Calculated properties

LiGaH4 [Cmcm] was studied in r²SCAN, where its mass that it can give off as H2 equals 5.00 %.